Computed values

Compound & System & Method & Remark & Thermodynamic transition level ε(+7/+6) relative to the valence band maximum of amorphous InGaZnO$_4$ [eV] \\
\hline
N on O's site near the interface of amorphous SiO2 on amorphous InGaZnO4 (model 2) & 3.5 Å into the amorphous InGaZnO4 from interface 1 & TASK & one site in one model; a metastable level in HSE06; the defect moves or rebonds away from this site; an unsure charge correction; the same calculation in HSE06 missed its lab check & 1.19 \\